crystal, theory, remark, result
a-HfYSiOx (Hf:Y:Si = 63:27:10), r²SCAN+rVV10, a learned potential made the glass, "constant-volume specific heat (harmonic approximation, 100 K) 0.133 J g⁻¹ K⁻¹; constant-volume specific heat (harmonic approximation, 150 K) 0.199 J g⁻¹ K⁻¹; constant-volume specific heat (harmonic approximation, 200 K) 0.251 J g⁻¹ K⁻¹; constant-volume specific heat (harmonic approximation, 250 K) 0.289 J g⁻¹ K⁻¹; constant-volume specific heat (harmonic approximation, 300 K) 0.317 J g⁻¹ K⁻¹; constant-volume specific heat (harmonic approximation, 400 K) 0.354 J g⁻¹ K⁻¹"
a-NbBiLaZnOx (Nb:Bi:La:Zn = 47:24:15:14), r²SCAN+rVV10, a learned potential made the glass, "constant-volume specific heat (harmonic approximation, 500 K) 0.423 J g⁻¹ K⁻¹; constant-volume specific heat (harmonic approximation, 600 K) 0.436 J g⁻¹ K⁻¹"